formula  space group  theory  Frohlich constant for electrons  stabilisation energy of the electron polaron [meV]  hole Fröhlich coupling constant  mean energy of the longitudinal polar phonons [meV]
sphene (CaTiSiO5)  C2/c  DFT (r2SCAN)  4.67  375  5.60  76